Calculated properties

Calculations on SnZn7Ba8As8F8 in I-4m2, #119 with r2SCANh yield a magnetic moment of 0.00 μB per atom.
Calculations on Zr3Y2Ge4 in P21/c, #14 with DFT-r2SCAN yield a bulk modulus of 109 GPa.
Calculations on tin diselenide in P21/c, #14 with r2SCAN+rVV10 yield a shear modulus of 7 GPa and a Young's modulus of 17 GPa.
With r2SCAN+rVV10, we obtain for BeHgSe2 in P-4m2, #115 a shear modulus of 25 GPa and a Young's modulus of 67 GPa.
With DFT-r2SCAN, we obtain for Ag2P3O9 in P63/mcm, #193 (remark: the magnetic order is undecided) a largest atomic moment of 0.29 μB, a magnetisation of 0.06 T, a size of the spin polarisation at Fermi level of 96 % and a lead of parallel spins over the best other order of 0.0 meV per magnetic atom.
Calculations on KCd2Zn2P3 in R-3m with DFT-HSE06 yield a calculated band gap of 0.24 eV.
With r2SCAN+rVV10, we obtain for the (331) surface of Li2PdSb in Fm-3m a surface energy of 0.72 J/m².
With r2SCAN+rVV10, we obtain for alpha-LiFeO2-type lithium indium oxide a volume of 10.7 Å³ per atom.
With DFT-r2SCAN, we obtain for the (011) Au3Ca7 surface in Pbca, #61 a surface energy of 0.65 J/m².
With DFT-r2SCAN, we obtain for the (211) GaNiHf4 surface in P4/mcc, #124 a surface energy of 1.94 J/m².
With r2SCAN, over all directions, we obtain for Bi2TeS2 in R3m, #160 an electron effective mass of 0.29 electron masses.
Calculations on ReFeCaNaO6 in P21, #4 with DFT-r2SCAN yield a density of 5.97 g/cm³, an energy above competing phases of 3 meV/atom, a cohesive energy of 5.40 eV/atom and a states at Fermi level of 0.20 per eV per atom.
Calculations on the (201) Ir2VTi surface in Cmcm, #63 with DFT-r2SCAN yield a surface energy of 2.79 J/m².
Calculations on Ca15HgAl24O52 in R3m with DFT-r2SCAN yield a volume of 14.8 Å³ per atom.
Calculations on Mo12NbSc7O48 in P1, #1 with HSEsol yield a volume of 18.0 Å³ per atom.
Calculations on the (111) Co7Mn surface in Fm-3m, #225 with RPBE (remark: on the Co side of (111), next to Co) yield a barrier to splitting gaseous CO2 in RPBE of 0.782 eV.